* Cu2O (Pn-3m): DD-r²SCANH with spin-orbit coupling calculated band gap Eg 1.7 eV [lab value: band gap 2.1 eV (298 K)]
* Ag4 Cd1 Ge2 Mg1 Te8 (P-4, #81), temperature: 900, bands: hse06, carriers: holes, doping: 19: strained cells' stresses (r²SCAN) longitudinal elastic stiffness given to AMSET 61 GPa
* Ge1 Mn1 O5 Ti1 (P-1, #2): PBEsol, on the structure from r²SCAN+U, of the electrons alone, at long wavelengths index of refraction (GGA-PBEsol) 2.361, PBEsol birefringence 0.205
* Fe3 Gd2 Ni7 (Cmmm, #65), (0 2 1) face: r²SCAN E_surf 2.0 J/m^2
* B1 F7 S1 (Pnma, #62): r²SCAN+rVV10 K0 15 GPa
* Na2SeO4 (Fddd): r²SCAN+rVV10 shear modulus 23 GPa, Young's modulus 60 GPa
* As6 Cs3 P1 (P41, #76): r²SCAN+rVV10 net magnetic moment μ 0.0 Bohr magnetons per atom
* ThZrTe6 (Pm): r²SCAN+D4 volume per atom 33 Å^3/atom
* Cl3 Hg1 K1 (Pnma, #62): r²SCAN+rVV10 volume per atom 26 Å^3/atom
* Au3 Sn1 (Pm-3m, #221): r²SCAN+rVV10 ρ 15.77 g/cc, atomisation energy per atom 3.70 eV/atom, density of states at the Fermi level 0.338 per eV per atom
* Bi1 La2 O2 (Cmce, #64), (3 1 0) face: r²SCAN+rVV10 E_surf 1.0 J/m^2
* Ga1 Li1 O6 Ti2 (Cm, #8): r²SCAN volume per atom 11 Å^3/atom
* Ag1 In2 Na1 S4 (Imma, #74): r²SCAN E_form -0.8 eV/atom
* Mg1 P2 Sn1 (I-42d, #122), wavelength: 470, thickness: 500, diameter: 20, bias: 1.2, gap: HSE06, bands: semilocal, shift: -0.47: HSE06, with r²SCAN's spin-orbit correction and a shift set by hand (remark: with an input set by hand) calculated energy gap of the photodiode's absorbing layer 1.62 eV
* HfNb3V7Mo (R3m): r²SCAN E_form -0.1 eV/atom
* CuVMoO6 (C2): HSE06 calculated smallest direct band-gap energy Eg,dir 0.95 eV